First-principles data

Be1 Ca2 P2 (#36) by r2SCAN shifted to the HSE06 gap => calculated E_onset − Eg 1.28 eV, direct absorption edge (α = 10 μm⁻¹) 2.28 eV, coefficient of direct absorption for 589 nm light 5.5 per μm, ideal solar conversion efficiency of a 0.5 micron thick PV cell without phonon-assisted absorption 3.3 %
Rh2IrIn3 (Cmmm) by r2SCAN => calculated band gap with SOC 0.00 eV
NaCl·H2O (#51) by r2SCAN+rVV10 shifted to the HSE06 gap => refractive index n (λ → ∞) 1.52, high-frequency relative permittivity 2.32, refractive index at 589 nm 1.54, long-wavelength birefringence 0.057, refractive-index anisotropy at 589 nm 0.060, Abbe number Vd 55
Fr1 I2 Li1 (#129) by r2SCAN+rVV10 => mean atoms-in-molecules (AIM) charge on Fr 0.83 e, mean atoms-in-molecules (AIM) charge on Li 0.90 e, mean atoms-in-molecules (AIM) charge on I -0.86 e
Ag5 Ca2 Mg5 (#47) by r2SCAN => electron occupation of the 4d subshell per silver atom 9.9, silver 4d band centre (filled states only, Fermi level at zero) -5.15 eV
C30H20Cu4N2O16 (#2) by r2SCAN+rVV10 => dE_g/dP 36.9 meV/GPa, calculated band-gap deformation potential dE_g/d ln V -0.99 eV, calculated rate of change of the minimum vertical gap with the natural logarithm of volume -0.97 eV, relative change in magnetic moment per unit volumetric strain, (dM/M)/(dV/V) 0.05, B 26.7 GPa
Sc3 Se2 Y1 (#12) by r2SCAN => E_form -1.20 eV per atom
F8 Fe3 Fr2 (#12) by r2SCAN+U => E_form -2.64 eV per atom
ZrFe4Pd (F-43m) by r2SCAN => volume-normalised absorption cross-section of a small spherical particle in water over 400–700 nm 15 μm²/μm³, volume-normalised absorption cross-section of a small spherical particle in water over 700–1350 nm 3.3 μm²/μm³
Hf2 Ru1 Ta2 (#139) by r2SCAN => E_form -0.28 eV per atom
Fe6 Si5 V1 (#71) by r2SCAN => mean atomic volume 10.5 Å³/atom
Mo1 Nb3 Ta4 (#123) by r2SCAN => wavelength at the reflectance minimum 550 nm, R_min at the reflectivity dip 47 %
In3 Rh4 Zr2 (#12) by r2SCAN => reflectivity at 450 nm 49 %, reflectivity at 550 nm 52 %, reflectivity at 633 nm 50 %, reflectivity at 650 nm 50 %
double perovskite Sr2YIrO6 (#225) by r2SCAN => magnetic moment 0.20 μB/atom
Bi3 Ca6 P1 (#14) by r2SCAN+rVV10 => electron effective mass along b 0.17 m0, electron effective mass at 20° from the c axis 0.19 m0, effective mass of electrons at an angle of 20° to the normal of the (100) plane 0.21 m0
L12 Pt3Ga (Pm-3m) by r2SCAN => electric field gradient Vzz at Ga 0.00 ×10²¹ V/m²